DFT results

Compound & Space group & System & Method & Remark & Result \\
\hline
Zn3GaAlN4 & Cc & - & vdW-DF3-opt2 & - & calculated widest band gap in the vicinity of the Fermi level 0.918 eV; calculated gap between the highest occupied and lowest unoccupied levels 0.918 eV \\
Ba5V5O14 & P-3m1 & C atom occupying an O lattice site (2-fold site), substituted fraction x = 1/14 & TM & - & mean density of states in a window of roughly ±0.4 eV centred on E_F 0.250 states/eV per atom; DOS spin polarization near E_F 71.05 %; total spin magnetic moment of the cell 4.999 μB; largest single-site spin moment (m_max) 1.844 μB \\
Zr4NiCu & P4/mcc & neutral Cu-on-Zr antisite, 24-atom cell & BEEF-vdW & - & mean density of states in a window of roughly ±0.4 eV centred on E_F 1.151 states/eV per atom \\
Pb3GeTe12 & I4/mmm & - & SG4 & doubtful: the cell and its end members may not have kept one structure & energy of mixing ΔE_mix (reference states: PbTe3 and GeTe3, both in space group P4/mmm) -0.442 meV atom⁻¹ \\
NiCo2Ge2 & P-6m2 & - & DFT (PBEsol) & not the ground state & mean density of states in a window of roughly ±0.4 eV centred on E_F 0.861 states/eV per atom; DOS spin polarization near E_F -40.08 %; largest single-site spin moment (m_max) 0.794 μB \\
(100) La2Pd2Ge surface & P4/mbm & film thickness 11.3 Å & r2SCAN meta-GGA & doubtful & mean density of states in a window of roughly ±0.2 eV centred on E_F 0.512 states/eV per atom \\
(010) MgCdZnSe3 surface & Imm2 & film thickness 4.2 Å & PBEsol+D3 & - & calculated direct band gap 2.444 eV \\
Sn3Si13 & Cm & neutral missing Si atom (site 13 of 13), 48-atom host supercell, Sn-rich regime & r2SCAN meta-GGA & doubtful: it includes the strain energy of another functional's geometry & formation enthalpy 3.68 eV \\
Ta7Ir & Pm-3 & neutral missing Ta atom (12-fold site), 32-atom host supercell, Ta-rich regime & HSE06 hybrid DFT & doubtful: it includes the strain energy of another functional's geometry & formation enthalpy 3.49 eV \\
Zr3GeO8 & Fmm2 & P substituting for O (3-fold site), 1 in 16 & MACE-MPA-0+D3(BJ) (machine-learned potential) & - & ΔE_sub 7.30 eV \\
Y4Au3Zn & P4/mmm & Sn atom occupying a Zn lattice site, substituted fraction x = 1/4 & DFT (PBEsol) & - & ΔE_sub -0.73 eV \\
CaScTiPt2 & I-4m2 & - & HISS & - & mean density of states in a window of roughly ±0.2 eV centred on E_F 0.626 states/eV per atom \\
HfTa2SnSe8 & P2/m & neutral missing Ta atom, 36-atom host supercell & r2SCAN meta-GGA & - & mean density of states in a window of roughly ±0.4 eV centred on E_F 0.188 states/eV per atom \\
TiIr2Ga & P4/mmm & - & r2SCAN+SOC & - & mean density of states in a window of roughly ±0.4 eV centred on E_F 0.482 states/eV per atom \\
TaNbMo6 & P4/mmm & Hf substituting for Nb, 1 in 4 & r2SCAN+rVV10 & - & mean density of states in a window of roughly ±0.4 eV centred on E_F 0.519 states/eV per atom \\
PdPt3Sn8 & Pm-3m & - & DFT (PBEsol) & - & bulk modulus B 105 GPa \\
(110) RhPdZnAl surface & P4mm & film thickness 6.4 Å & BLYP & - & mean density of states in a window of roughly ±0.2 eV centred on E_F 0.366 states/eV per atom \\
Sc4RuIr3 & I4/mmm & Nb atom occupying a Sc lattice site, substituted fraction x = 1/16 & r2SCAN meta-GGA & - & mean density of states in a window of roughly ±0.4 eV centred on E_F 0.233 states/eV per atom \\
Ba & - & (0001) film, about 14 Å thick, with Eu for the outermost Ba & PBEsol+SOC & - & largest single-site spin moment (m_max) 6.722 μB; largest magnitude of the atomic orbital moment μ_L 0.118 μB \\
BaAg6P2 & P4/mmm & La substituting for Ba, 1 in 4 & HSE06 hybrid DFT & - & mean density of states in a window of roughly ±0.4 eV centred on E_F 0.252 states/eV per atom \\
(100) Pd3In2As surface & Cmc2_1 & film thickness 17.4 Å & HSE06 hybrid DFT & doubtful: the cells may differ in a second way, such as a distortion that only some of them made, so their differences needn't come from the stated change & mean density of states in a window of roughly ±0.2 eV centred on E_F 0.276 states/eV per atom \\
Rb2In3 & I4/mmm & - & DFT (PBEsol) & - & E_f -0.16 eV/atom \\
hexagonal CsVCl3 & P63/mmc & (11-20) surface, 10.8 Å film & r2SCAN meta-GGA & not the ground state & VBM depth below vacuum 3.52 eV \\
YSc5S6 & C2/m & (010) surface, 5.5 Å film & DFT (PBEsol) & - & γ_surf 1.13 J/m2 \\